{"formula": "N in place of one Al atom 4.7 Å below the Al-terminated θ-CuAl2(001) surface", "case": "N relaxes off the site", "xc": "BEEF-vdW on rescaled rev-vdW-DF2 geometries", "remark": "the same calculation in rev-vdW-DF2 missed its lab check on pure metals; metastable, as a structure with a displaced host atom lies lower", "substitution energy (N taken from gaseous NH3 minus 3/2 H2, Al returned to solid Al) [eV]": 1.07}
{"formula": "wurtzite AlN co-doped with Mg (8.33% of cation sites) and Si (8.33% of cation sites)", "case": "(0001) film at +2% biaxial strain, one quasi-random Al40Mg4Si4N48 cell, single domain", "xc": "r2SCAN+rVV10", "clamped-ion piezoelectric constant e33 [C/m²]": -0.31, "internal-strain part of the piezoelectric constant e33 [C/m²]": 2.22, "clamped-ion elastic constant C33 [GPa]": 432}
{"formula": "amorphous In-Ga-Zn oxide (In:Ga:Zn = 4:1:1)", "case": "O atom (bonded to 2 In and 1 Ga; 2.28 Å from the defect) at an O vacancy (charge +2; the missing O was bonded to 2 In, 1 Ga and 1 Zn; nearest metals Ga at 2.3 Å, In at 2.3 Å, In at 2.5 Å, Zn at 2.7 Å and In at 3.6 Å)", "xc": "DFT (r2SCAN)", "remark": "such values missed their lab check; a learned potential made the glass; includes a lasting rearrangement of the glass", "quadrupole coupling C_Q of ¹⁷O [MHz]": 6.50, "field-gradient asymmetry η": 0.29}
{"formula": "O_i at an asymmetric Σ27 GB in bcc W ((1 -4 1)/(-11 -4 5), 35.4°)", "case": "site ranked 46 of 88 from the most stable by a learned potential, 0.78 solute atoms per nm²", "xc": "PBEsol + Landauer transport", "remark": "the same calculation in r2SCAN missed its lab check on pure metals' clean boundaries; it moved off that site as it relaxed", "specific resistance added to the clean boundary's [fΩ m²]": 0.074, "specific resistance [fΩ m²]": 1.44, "mean electron reflection probability (incident from the (1 -4 1) grain) [%]": 57.9, "mean electron reflection probability (incident from the (-11 -4 5) grain) [%]": 57.0, "Landauer conductance per area [×10¹⁵ S/m²]": 0.3993}
{"formula": "gaseous SiMe3(O2CH)⁻", "case": "doublet, anion of: (formato)trimethylsilane", "xc": "ωB97X-D3(BJ)", "remark": "the ion is at best metastable", "zero-point energy [eV]": 3.610}
{"formula": "Si dangling bond (backed by three Si) with added F near the interface of SiO2 on Si(001) (model 3)", "case": "0.9 Å into the Si from interface 2", "xc": "hybrid DFT (HSE06)", "remark": "one site in one model; the site was built around H, so may be tight; a lower structure may be missing; not checked against measurements", "binding energy (positive if bound) relative to interstitial F 8.1 Å into the Si (Fermi level at the VBM of Si) [eV]": 2.19, "binding energy (positive if bound) relative to interstitial F 8.1 Å into the Si (Fermi level at mid-gap of Si) [eV]": 2.75, "binding energy (positive if bound) relative to interstitial F 8.1 Å into the Si (Fermi level at the CBM of Si) [eV]": 2.69}
{"formula": "NiZnSb", "sg": "No. 216", "case": "r2SCAN structure", "xc": "hybrid DFT (HSE06)", "mean Fermi velocity [×10⁵ m/s]": 11.2}
{"formula": "a free-standing (110) film of 3 cation layers cut from monoclinic (P21/c) Hf0.5Zr0.5O2", "case": "Hf and Zr in alternate planes, bare", "xc": "HSE06 on r2SCAN+rVV10 geometries", "remark": "not checked against measurements; it may have no barrier to the lower form; only metastable", "surface energy (mean of both faces) [J/m²]": 1.79, "energy relative to the bulk monoclinic (P21/c) phase [meV per cation]": 1422.1, "magnitude of the difference between its faces' vacuum levels [eV]": 0.05}